DFT results

We ran r2SCAN molecular dynamics on one impact of a neutral 6.8 eV Xe atom on Pt(111) without adsorbates (target at 0 K, bombarded at 30° to the normal, line of incidence 1.73 and 1.21 Å from two Pt atoms in the top surface plane, depth zero at the highest host atom, negative on the vacuum side) (remark: one trajectory, not a mean) and found that its slab KE at t = 1.3 fs is 0.00 eV, its slab KE at t = 24 fs is 0.00 eV, its slab KE at t = 44.4 fs is 0.00 eV, its slab KE at t = 65 fs is 0.00 eV, its slab KE at t = 86.6 fs is 0.06 eV and its slab KE at t = 113.4 fs is 1.13 eV.
We ran r2SCAN molecular dynamics on one impact of a neutral 25 eV Cl atom on clean m-HfO2(-111) (incident along the normal, aimed at a point 0.1 Å from the highest Hf atom, on a line that passes 1.69 Å from O at the top and 0.10 Å from Hf 0.9 Å below the top, slab at 0 K, depths below the host's highest atom, negative above it) (remark: one trajectory, not a mean) and found that its slab KE at t = 0.8 fs is 0.00 eV, its slab KE at t = 6.2 fs is 0.00 eV, its slab KE at t = 11.5 fs is 0.01 eV, its slab KE at t = 16.8 fs is 0.04 eV, its slab KE at t = 22.3 fs is 0.18 eV and its slab KE at t = 28.5 fs is 4.23 eV.
When one impact of a neutral 25 eV He atom on (100)-oriented Si slab with a 2×1 reconstruction and every dimer atom singly terminated by H (incident along the normal, on a line that passes 1.92 Å from Si 1.2 Å below the top and 0.14 Å from Si 2.5 Å below the top, slab at 0 K, depths below the host's highest atom, negative above it) is calculated with r2SCAN molecular dynamics (remark: the pseudopotentials make the closest collision's repulsion too low; one trajectory, not a mean), the slab KE at t = 0.4 fs is 0.00 eV, the slab KE at t = 2.2 fs is 0.00 eV, the slab KE at t = 4.1 fs is 0.00 eV, the slab KE at t = 6 fs is 0.00 eV, the slab KE at t = 7.9 fs is 0.00 eV and the slab KE at t = 9.9 fs is 0.02 eV.
We ran r2SCAN molecular dynamics on one impact of a neutral 5 eV Ar atom on graphite(0001) (incident at 45° from the normal, on a line that passes 1.26 Å from C at the top and 0.43 Å from C at the top, slab at 0 K, depths below the host's highest atom, negative above it) (remark: the total energy wasn't well conserved; one trajectory, not a mean) and found that its slab KE at t = 98.8 fs is 1.03 eV, its slab KE at t = 117 fs is 0.89 eV, its slab KE at t = 135.2 fs is 0.73 eV, its slab KE at t = 153.3 fs is 1.14 eV and its slab KE at t = 194.9 fs is 1.48 eV.